Computed values

Ta2Nb4C3 (space group C2/m) by DFT (r2SCAN) → average distance from the Ta site to its 3 nearest neighbors 2.189 angstrom
TaMo3N2 (space group C2/m) by DFT (LDA) → average distance from the Ta site to its 3 nearest neighbors 2.127 angstrom